Simulation summary

[PBE] Sc2GaBi3 in #187, biaxial ε∥ = -0.75%, (11-20) plane: lattice constant a = 4.649 Å, c-axis length = 9.139 Å, density = 7.559 g/cm³, average distance from each atom to its closest neighbor = 2.986 Å, shortest Bi–neighbor distance in the first coordination shell = 3.002 Å, maximum first-shell Bi–neighbour separation r_max = 3.197 Å